Calculated properties

titanium disilicide (TiSi2) (space group #63), nickel replacing silicon (NiSi), the 4c Si site whose nearest neighbor is Si at 2.38 Å | r²SCAN (remark: not checked against measurements) | ΔEf relative to the most stable Ni site (Ti-rich limit set by E_f = 0 for a native defect) 0.44 eV | ΔEf relative to the most stable Ni site (Si-rich limit set by E_f = 0 for a native defect) 0.83 eV | defect formation energy relative to the lowest-energy Ni site, with chemical potentials halfway between their extremes 0.44 eV